DFT results

1. free-standing (111) slab of cubic (Fm-3m) HfO2 with 5 cation layers, with 2 H2O taken up on each face per 44 Å² cell: one-shot HSE06 on r2SCAN+rVV10 orbitals and geometries (remark: not checked against measurements; the film left that phase as it relaxed, and what it became depends on the search; sensitive to the arrangement of H; the k-mesh can miss a band edge) IP (average of both sides) 7.68 eV, electron affinity averaged over both surfaces 1.00 eV, calculated energy band gap (counting any surface states) 6.67 eV
2. cubic Ru (space group Fm-3m, No. 225), N interstitial at the (111) CTB: PBEsol on r2SCAN geometries (remark: not checked against measurements) minimum segregation energy over the fault sites (E_seg < 0 when bound) 0.856 eV, E_seg at the most stable site near the fault, negative for binding 0.047 eV
3. Cu substituting for one Ta atom at a depth of 1.2 Å in Si-terminated TaSi2(10-12): rev-vdW-DF2 (remark: this method missed its lab check on pure metals) E_f(Cu_Ta) with respect to solid Cu and Ta 1.66 eV, ΔE_seg (this site minus the equivalent site at 4.2 Å depth) -1.66 eV
4. rutile TiO2 supercell (12 formula units) containing 1 oxygen vacancy and 2 Lu substituting for Ti, lowest arrangement found, stress-free, space group Pm, the ideal rutile cell's axes a ≤ b: DFT (LDA) (remark: not checked against measurements; the rutile cell can't hold a distortion that may lower it; undoped rutile TiO2 comes out much too soft; includes local shifts around the defects) average polar displacement of Ti along a 0.037 Å, b component of the average Ti polar displacement 0.037 Å, average polar displacement of Ti along c 0.011 Å
5. low-density amorphous InGaZnO4 (5.53 g/cm³), Ga atom (bonded to 5 O at 1.89 to 1.95 Å), defect-free, quenched sample 7: DFT-r2SCAN (remark: such values missed their lab check; a learned potential made the glass) quadrupole interaction constant C_Q of the ⁷¹Ga nucleus 7.7 MHz, electric field gradient asymmetry parameter 0.62
6. HBr adsorbed on Al-terminated Al3Ta(110): rev-vdW-DF2 ΔZPE of adsorption 0 eV, net adsorbate charge (Bader partitioning of the electron density) -0.13 e, ΔWF on adsorption, 1.4 nm² per adsorbate 0.23 eV, highest harmonic wavenumber of the adsorbate 2035 cm-1
7. (101)-oriented α-cristobalite SiO2 with a single-silanol surface concentration of 4.9 × 10¹⁴ cm⁻², Hf atom (in Cl2HHf; bonded to H and 2 Cl, and to 2 O of the surface) of the adsorbed product of the step O-HfCl3* + H2 → O-HfHCl2* + HCl (earlier: HfCl4 binds at O-H and loses Cl as HCl), coverage 0.61 per nm²: PBEsol ΔSCF on r2SCAN+rVV10 geometries (remark: its lab check passed, but had no case like this; its calibration, in a metal, may not carry over; the product may have lower forms; less sure for a transition metal in a compound) Hf 4f7/2 core ionization energy (relative to the vacuum level of the surface with no adsorbate, calibrated using one experimental peak) 22.42 eV
8. reaction Sc(Me-amd)(Cp)* → Sc(Me-amd)* + (Cp)* on Al/Sc-terminated Al3Sc(111), Me-amd: N,N'-dimethylacetamidinate: r2SCAN+rVV10//rev-vdW-DF2 (remark: the same calculation in rev-vdW-DF2 missed its lab check; DFT didn't follow the whole path) energy barrier for the surface reaction from the adsorbed initial state 1.55 eV
9. wurtzite GaN with 4.17% In on the cation sublattice, stress-free, one quasi-random Ga46In2N48 cell, single domain: r2SCAN+rVV10 (remark: not checked against measurements) piezoelectric constant e33 0.82 C/m2, piezoelectric constant e31 -0.45 C/m2, piezoelectric constant e15 -0.32 C/m2, e31,eff of a substrate-clamped thin film -0.66 C/m2
10. amorphous phase of In-Ga-Zn-O with 1:1:2 cation stoichiometry, In atom (bonded to 6 O; to 5 O without the defect; 3.84 Å from the defect) at an O vacancy (charge +2; the missing O was bonded to 3 In and 1 Zn; nearest metals In at 2.1 Å, In at 2.2 Å, Zn at 2.4 Å, In at 2.8 Å and Zn at 3.5 Å): LAK on r2SCAN geometries (remark: such values missed their lab check, which had only other elements; a learned potential made the glass; includes a lasting rearrangement of the glass) ¹¹⁵In nuclear quadrupole coupling constant (C_Q) 156 MHz
11. gas-phase dissociative ionization e⁻ + SiH3(SMe) → SiH3 + SMe⁺ + 2 e⁻: B2GP-PLYP-D3(BJ)//ωB97X-D3(BJ) (remark: not checked against measurements) thermochemical threshold at 0 K 12.65 eV
12. H2O* → OH* + H* on Ir(111) precovered with 5.8 O/nm², 1.03 nm² cell: optB88-vdW//rev-vdW-DF2 (remark: not checked against measurements) energy of reaction with all species adsorbed separately 0.46 eV
13. gaseous InH2(OiPr), name: dihydrido(isopropoxo)indium: ωB97M-V//ωB97X-D3(BJ) O 2p contribution to the hole orbital after ionisation without geometry relaxation 70 %, C 2p contribution to the hole orbital after ionisation without geometry relaxation 18 %, In 5p contribution to the hole orbital after ionisation without geometry relaxation 5 %, r_rms of the orbital vacated on vertical ionisation 1.4 Å
14. gaseous SnCl3(NiPr2), name: trichloro(diisopropylamido)tin: r2SCAN-D4//ωB97X-D3(BJ) (remark: not checked against measurements) vertical ionization energy 8.21 eV, vertical electron affinity (VEA) 0.57 eV, adiabatic electron affinity 2.04 eV, vertical electron detachment energy of the anion 3.10 eV
15. amorphous In-Ga oxide (In:Ga = 3:1), O atom (bonded to 4 In; 3.15 Å from the defect) at an O vacancy (charge +2; the missing O was bonded to 4 In and 1 Ga; nearest metals Ga at 2.2 Å, In at 2.2 Å, In at 2.4 Å, In at 2.5 Å and In at 2.6 Å): HSE06 on r2SCAN geometries (remark: such values missed their lab check; a learned potential made the glass; includes a lasting rearrangement of the glass) C_Q(¹⁷O) 2.10 MHz
16. isolated neutral Al–Ag atom pair, lowest electronic state found, relative to the separate atoms: scalar-relativistic PBE0 (remark: not checked against measurements) interatomic potential at 1.1 Å 63.01 eV, interatomic potential at 1.2 Å 39.65 eV, interatomic potential at 1.3 Å 25.20 eV, interatomic potential at 1.4 Å 16.02 eV, interatomic potential at 1.5 Å 9.958 eV, interatomic potential at 1.6 Å 5.944 eV
17. a-Si3N4 slab terminated by NH2 (4.3 nm⁻²) and NH (4.3 nm⁻²), reaction N-H* + Ru(tmm)(CO)3 → N-Ru(CO)3(tmm·H)* (Ru(tmm)(CO)3 = tricarbonyl(trimethylenemethane)ruthenium) at a full inhibitor layer of benzoic acid (bound by PhCOOH + NH2* → C7H5O2* + NH3; 4.3 per nm²), 1.16 nm² cell: rev-vdW-DF2//r2SCAN+rVV10 (remark: not checked against measurements; from a constrained structure, not a true saddle; its edge-sharing tetrahedra may be unusually reactive; one patch of a glass that a learned potential made; the slab has a lower form) ΔETS (vs. separated reactants) 4.65 eV, activation barrier relative to the adsorbed state 5.10 eV, change in transition-state energy on inhibition, inhibited minus uninhibited, most favourable site on each surface 4.27 eV
18. Σ21 (4-21)[11-2] symmetric tilt grain boundary in rock-salt TiC: DFT-PBEsol (remark: not checked against measurements) excess energy of the grain boundary per unit area 2.566 J/m2
19. one H2 molecule on free-standing graphene with a divacancy whose 4 rim atoms are replaced by O: HSE06-D3(BJ) on r2SCAN+rVV10 geometries (remark: r2SCAN+rVV10 missed its lab check on the few such cases measured; partly strain, at r2SCAN+rVV10's lattice constant) permeation TS energy (gas-phase reference) 2.10 eV, ΔE‡ for passage through the sheet from the physisorption well 2.17 eV
20. gas-phase dissociative ionization e⁻ + Si(NEtMe)(OMe)2 → Si(NEtMe)(OMe)⁺ + OCH3 + 2 e⁻: ωB97M-V//ωB97X-D3(BJ) (remark: not checked against measurements) thermochemical threshold at 0 K 10.55 eV
21. solid BiBr3, molecular crystal, space group P21/c, 4 formula units per primitive cell: r2SCAN-D4//rev-vdW-DF2 (remark: the same calculation in rev-vdW-DF2 missed its lab check on differences between like compounds; the crystal's bond lengths may be wrong, to judge by measurements; the molecule's bonding changes as it leaves the crystal) static sublimation energy without vibrational contributions 115.3 kJ/mol, ΔH_sub(298 K) 110.5 kJ/mol, static sublimation energy (D4 dispersion term only) 39.6 kJ/mol
22. gas-phase reaction TiCl3(OtBu) → TiCl3 + OtBu: a collision-limit estimate on r2SCAN-D4//PBE0-D3(BJ) (remark: not checked against measurements) log₁₀ of the upper-bound high-pressure-limit rate coefficient in s⁻¹ at 200 °C -27.4, log₁₀ of the upper-bound high-pressure-limit rate coefficient in s⁻¹ at 300 °C -19.3, log₁₀ of the upper-bound high-pressure-limit rate coefficient in s⁻¹ at 400 °C -13.6
23. amorphous phase of In-Ga-Zn-O with 4:1:1 cation stoichiometry, O atom (bonded to 3 In and 1 Zn at 2.06 to 2.29 Å), defect-free, quenched sample 2: DFT-r2SCAN (remark: such values missed their lab check; a learned potential made the glass) C_Q(¹⁷O) -3.45 MHz, electric field gradient asymmetry parameter 0.31
24. OH/H-terminated AlN(10-10) (one OH on each top-layer Al, one H on each top-layer N), Cl atom (in Cl3Hf; bonded to Hf; one of 3 alike) of the adsorbed product of the step O-H* + HfCl4 → O-HfCl3* + HCl, coverage 1.08 per nm²: r2SCAN on r2SCAN+rVV10 geometries (remark: the surface is metastable, as it has a lower form; the product may have lower forms) Q_Bader of Cl (ground state) -0.66 e, Bader charge on core-ionised Cl, counting the hole's positive charge 0.08 e, extra electrons in the adsorbate's Bader volumes with the core hole relative to the ground state (overestimate of charge transfer) 0.14, spread of initial-state Cl 2p3/2 binding-energy shifts over like sites (maximum minus minimum) 0.32 eV
25. aqueous conversion of [Zn(CH3S)(H2O)4]⁺ (distorted trigonal bipyramidal, singlet, ligand bound by 1 thiol S) to [Zn(CH3S)(H2O)3]⁺ (tetrahedral, singlet, ligand bound by 1 thiol S), balanced by liquid water; ligand, in any protonation state: methanethiolate: ωB97M-V/SMD//B3LYP-D4 with no outer waters (remark: not checked against measurements) standard Gibbs energy change (ΔG°, 25 °C) -4.3 kJ/mol
26. amorphous phase of In-Ga-Zn-O with 4:2:3 cation stoichiometry, Zn atom (bonded to 4 O at 1.99 to 2.09 Å), defect-free, quenched sample 2: LAK on r2SCAN geometries (remark: such values missed their lab check; a learned potential made the glass) ⁶⁷Zn quadrupolar coupling constant C_Q 21.8 MHz
27. Nb substitution at Mo paired with a neighbouring H adatom, free-standing 2D 2H-MoTe2: DFT-HSE06 (remark: the same atoms are lower as another defect; not checked against measurements) formation energy when neutral (from bcc Nb, H2 gas and bcc Mo) -0.15 eV
28. amorphous phase of In-Ga-Zn-O with 2:1:1 cation stoichiometry, O vacancy (charge +1; the missing O was bonded to 3 In and 1 Ga; nearest metals In at 1.9 Å, In at 2.0 Å, Ga at 2.4 Å, In at 2.8 Å and Zn at 3.3 Å): LAK on r2SCAN geometries (remark: not checked against measurements; a learned potential made the glass; it may ionize in a larger cell; this form is never the stable one in HSE06) standard deviation σ of the entire In, Ga and H hyperfine pattern in ESR 412.3 mT, residual In, Ga and H hyperfine-induced ESR width without the dominant nucleus (SD of the full spectrum about its centre) 31.2 mT, spin participation ratio (as a fraction of a cell of about 170 atoms) 0.046
29. wurtzite AlN with 8.33% La on the cation sublattice, (0001) film at +3% biaxial strain, one quasi-random Al44La4N48 cell: DFT (LDA) (remark: not checked against measurements) ε11^S (static, ⊥ c) 10.44, static k value along c at fixed strain 12.80
30. aqueous conversion of [Ni(C3H6NO3)(H2O)4]⁺ (octahedral, triplet, ligand bound by 1 amine N and 1 carboxyl O, protonated at alcohol O) to [Ni(C3H6NO3)(H2O)3]⁺ (octahedral, triplet, ligand bound by 1 alcohol OH, 1 amine N and 1 carboxyl O, protonated at coordinated alcohol O), balanced by liquid water; ligand, in any protonation state: L-serinate: LC-ωPBE-D3(BJ)/SMD//B3LYP-D4 with no outer waters (remark: not checked against measurements) standard Gibbs energy change (ΔG°, 25 °C) -4.6 kJ/mol
31. PtSi (space group Pnma), off-center H on Si's site: PBEsol + defect scattering theory (remark: not checked against measurements; the crystal distorts easily, so it may depend on the cell) Δρ0,avg/c in the dilute limit 13.8 μΩ cm per at.%, a-axis residual resistivity per atomic percent in the dilute limit 12.7 μΩ cm per at.%, dilute-limit defect resistivity per at.% for current along b 12.8 μΩ cm per at.%, c-axis residual resistivity per atomic percent in the dilute limit 15.9 μΩ cm per at.%
32. bixbyite In2O3, N–Ge complex (N_O–Ge_In), charge +1, spin 1/2, on the In site with 6 O at a mean 2.18 Å, about C1 symmetry, nucleus: In with 5 O at 2.10 to 2.26 Å and 1 N at 2.50 Å, 2.5 Å from the atom with the most spin: DFT-HSE06 (remark: this charge is never the stable one) ¹¹⁵In nuclear quadrupole coupling constant -181 MHz, asymmetry parameter η 0.44, integrated spin magnetization in the atom's Voronoi volume 0.012 electrons, s contribution to the site's PAW-sphere spin magnetisation -0.007 electrons, PAW-sphere p spin population of the atom 0.002 electrons, d-orbital spin population in the atom's PAW sphere 0.012 electrons